We ran LAK on r2SCAN geometries on an O atom (bonded to 1 In, 1 Ga and 1 Zn; 2.06 Å from the defect) at an O vacancy holding two H (charge +2; as one H on metal and a hydroxyl; the missing O was bonded to 2 In and 1 Ga; nearest metals Ga at 1.7 Å, In at 2.0 Å, In at 2.3 Å, In at 3.6 Å and Zn at 4.6 Å) in amorphous InGaZnO4 with a low mass density of 4.75 g cm⁻³ (remark: such values missed their lab check; a learned potential made the glass) and found that its ¹⁷O quadrupole coupling C_Q (eQV_zz/h) is 3.94 MHz.